DFT results

NiAl3V4O16 (P-1) by r2SCANh (remark: the magnetic order is undecided) -> magnetic moment 0.00 μ_B/atom
Hf3BN (R-3m) by r2SCAN -> magnetic moment 0.00 μ_B/atom
KHfNbN3 (P4/nmm) by r2SCAN -> magnetic moment 0.00 μ_B/atom
Hg4Zn3BeSe8 (P2221) by r2SCAN+rVV10 -> magnetic moment 0.00 μ_B/atom
Nb2Ni3Pd3 (P2_1/m) by r2SCAN -> magnetic moment 0.00 μ_B/atom
PdTi9O20 (I-4) by r2SCAN+U -> magnetic moment 0.00 μ_B/atom
Nd8(CN2)3N6 (P2_1/m) by HSE06 (remark: 4f moments left out) -> magnetic moment 0.00 μ_B/atom
hafnium(IV) telluride (P-3c1) by optB86b-vdW -> magnetic moment 0.00 μ_B/atom
magnesium tellurite (Pnma) by r2SCAN+U -> magnetic moment 0.00 μ_B/atom
MgAuScO3 (P21/m) by r2SCAN -> magnetic moment 0.00 μ_B/atom
Sc3In(AsO4)4 (P-4m2) by r2SCAN -> magnetic moment 0.00 μ_B/atom
NaLaTi3Bi5 (C2/m) by r2SCAN+rVV10 -> magnetic moment 0.00 μ_B/atom
chalcopyrite zinc germanium diphosphide (I-42d) by r2SCAN -> magnetic moment 0.00 μ_B/atom
ZnAl6As4S4 (I-4m2) by r2SCAN+rVV10 -> magnetic moment 0.00 μ_B/atom
K2(NO2)(NO3) (P2_1/m) by r2SCAN -> magnetic moment 0.00 μ_B/atom
Ge3Mo4N3 (P6_3/mcm) by r2SCAN -> magnetic moment 0.00 μ_B/atom